DFT results

When Li in an interstitial position next to Hf-site Y (Li_i–Y_Hf) in baddeleyite-type hafnium dioxide is calculated with PBE0, the charge-state transition level (+/0) referenced to the VBM is 0.67 eV.
We ran r2SCAN with HSE06 band edges on Sb-site Te (TeSb) in Tb3Cu3Sb4 (I-43d) (growth conditions most conducive to defect formation) (remark: further charges may be stable) and found that its midgap formation energy is 0.75 eV.
When Mg-site Al (AlMg) in ordered Mg0.75Zn0.25O (Cmmm) (2a (0, 0, 0)) is calculated with DD-RSH-CAM, the charge-state transition level (+/0) referenced to the VBM is 7.12 eV and the charge-state transition level (+/0) under the CBM is 0.03 eV.
When As-site O next to Ga-site Cu (OAs–CuGa) in zincblende gallium(III) arsenide (F-43m) is calculated with r2SCAN meta-GGA, the minimum energy found with respect to the nearest pair for charge -1 and defect–defect distance 4.7 Å is 0.65 eV.
We ran r2SCAN meta-GGA on NiCr2S4 (C2/m) and found that its E_hull is 10 meV/atom, its crystal binding energy relative to isolated atoms is 4.24 eV atom⁻¹ and its calculated density is 4.28 g/cm³.
When the (10-1) surface of Sr2YSbO6 (P21/c) (top layer O, then O and O) is calculated with r2SCAN meta-GGA, the filled surface-state position with respect to the VB maximum is 0.60 eV, the surface LUMO depth below the bulk conduction band minimum is 1.31 eV and the mean in-plane tensile surface stress is 1.3 N/m.
We ran r2SCAN+U on a neutral Ca vacancy defect (VCa) in CaTiF5 (C2/c) (Ca-rich limit) and found that its formation energy is 7.15 eV.
We ran r2SCAN with HSE06 band edges on O-site N (NO) in Ba2LaBiO6 (C2/m) (8j site at (0.04, 0.26, 0.31)) (remark: further charges may be stable) and found that its number of unpaired electrons in the +3 charge state is 0.00, its number of unpaired electrons in the +2 charge state is 1, its number of unpaired electrons in the 0 charge state is 1 and its number of unpaired electrons in the -1 charge state is 0.00.
When H in an interstitial position next to B-site Mg (H_i–Mg_B) in h-boron nitride (P63/mmc) is calculated with r2SCAN meta-GGA, the association energy (positive means attraction) for Mg_B⁰ + H_i⁺ ⇌ (Mg_B–H_i)⁺ is 2.36 eV, the association energy (positive means attraction) for Mg_B⁻ + H_i⁺ ⇌ (Mg_B–H_i)⁰ is 3.47 eV and the association energy (positive means attraction) for Mg_B⁻ + H_i⁻ ⇌ (Mg_B–H_i)²⁻ is -0.29 eV.
We ran r2SCAN+rVV10 on the (110) surface of tetragonal InTe (I4/mcm) (ending in half a plane of In over Te) and found that its surface energy σ is 0.29 J/m².
When a Sn self-interstitial (Sn_i) in chalcopyrite BeSnAs2 (I-42d) is calculated with r2SCAN with HSE06 band edges (remark: further charges may be stable), the PL FWHM (300 K, hole capture, initial charge +1) is 0.17 eV.
We ran r2SCAN meta-GGA on a Hf vacancy defect next to a Si-on-Hf antisite (VHf–SiHf) in hafnon (hafnium orthosilicate) (remark: the host may rearrange around Si_Hf–v_Hf(+3); the host may rearrange around Si_Hf–v_Hf(+2)) and found that its charge-state transition level (3+/2+) referenced to the VBM is -0.30 eV.